DFT results

Compound & Symmetry & System & Functional & Remark & Result \\
\hline
(1 0 0)-oriented tetragonal Ni$_{2}$PdTi$_{2}$ surface & P4/mbm & 6.7 Å thick layer & TM & doubtful: it includes the strain energy of another functional's geometry & E$_{surf}$ 2.7 J/m^2 \\
(0001)-oriented trigonal AlCo$_{2}$Ge$_{2}$ surface & P$\bar{3}$m1 & 14.1 Å thick layer & r²SCAN & - & workfunction 4.9 eV \\
monoclinic Zn$_{2}$Cd$_{3}$Te$_{3}$Se$_{2}$ & Cm & - & GAM & - & hole effective mass m$_{h}$* harmonically averaged over directions 0.148 m₀; formation energy referenced to the Cm phases of Cd$_{3}$Zn$_{2}$Se$_{5}$ and Cd$_{3}$Zn$_{2}$Te$_{5}$ 15.75 meV atom⁻¹ \\
monoclinic HgCu$_{2}$SiTe$_{3}$S & Cm & - & PBEsol & - & E$_{form}$ -0.2 eV atom⁻¹ \\
W4Mo3 & R3m & (11-20) surface, 11.1 Å film & EAM (force field) & - & E$_{surf}$ 2.4 J/m^2 \\
orthorhombic Ga$_{4}$FeSr & Pmma & Al$_{Ga}$ (4-fold site), on 1 of 16 sublattice sites & r²SCAN+rVV10 & - & DOS near E$_{F}$ (about ±0.4 eV) 0.408 states/eV per atom; spin polarization near the Fermi level -36.49 %; highest spin magnetic moment among all atomic sites 1.919 μ_B \\
trigonal Bi$_{2}$SrO$_{6}$ & P$\bar{3}$1m & P$_{O}$, on 1 of 18 sublattice sites & SevenNet-l3i5 (machine-learned potential) & - & energy of substitution 1.5 eV \\
tetragonal Bi$_{3}$GaHf$_{2}$ & P$\bar{4}$m2 & - & r²SCAN+D3(BJ)-ATM & - & DOS near E$_{F}$ (about ±0.4 eV) 0.402 states/eV per atom \\
HfGa2-type Al$_{2}$Ti & - & - & r²SCAN+rVV10 & doubtful: it includes the strain energy of another functional's geometry & E$_{form}$ -0.5 eV atom⁻¹ \\
Ga2AlNP2 & Cm & neutral Al-on-P antisite (site 2 of 4), 36-atom cell, from the pure elements & PET-OMAD-S (machine-learned potential) & - & ΔE$_{f}$ 1.9 eV \\
(0 1 0)-oriented monoclinic CoFeLa$_{2}$CGe$_{2}$ surface & Cm & 6.0 Å thick layer & HSE06 & - & calculated band gap E$_{g}$ 0.0 eV \\
rhombohedral GaBSb$_{2}$ & R3m & Sn$_{Ga}$, doped with 14.3% tin & r²SCAN+rVV10 & - & DOS near E$_{F}$ (about ±0.4 eV) 0.229 states/eV per atom \\
trigonal W$_{2}$Nb$_{2}$S$_{7}$Te & P3m1 & - & SCAN+rVV10 & - & DOS near E$_{F}$ (about ±0.4 eV) 0.427 states/eV per atom \\
Nb3In & P4/mmm & - & PBEsol & - & K$_{0}$ 155 GPa \\
(10$\bar{1}$0)-oriented hexagonal Ir$_{3}$HfCa$_{2}$ surface & P6$_{3}$/mmc & 14.7 Å thick layer & r²SCAN & doubtful & DOS near E$_{F}$ (about ±0.2 eV) 0.636 states/eV per atom \\
Sr2PdAuIn4 & Amm2 & - & rev-vdW-DF2 & doubtful: it includes the strain energy of another functional's geometry & E$_{form}$ -0.6 eV atom⁻¹ \\